Calculated properties

With DFT (PBEsol), we obtain for the band of the Si-O stretch of OH bonded to Si (mixed with the motion of the slab's own bonds; 2 modes per cell) at the reacting site before the step O-HfI3* + H2S → O-HfI2(SH)* + HI (earlier: HfI4 binds at O-H and loses I as HI) on α-cristobalite SiO2(101) with 4.9 single silanols per nm² (1.6 nm² cell) (remark: such values missed their lab check in r2SCAN+rVV10) a harmonic wavenumber (intensity-weighted mean) of 957 cm-1.